Computed values

formula & system & functional & remark & ¹⁷O quadrupolar coupling constant C_Q [MHz] & asymmetry parameter of the nuclear quadrupole interaction \\
\hline
amorphous In$_2$O$_3$ & O atom (bonded to 3 In; 3.00 Å from the defect) at an O vacancy holding two H (charge 0; as two H on metals; the missing O was bonded to 4 In; nearest metals In at 2.1 Å, In at 2.2 Å, In at 2.4 Å, In at 2.9 Å and In at 3.9 Å) & r2SCAN & such values missed their lab check; a learned potential made the glass & 3.86 & 0.50 \\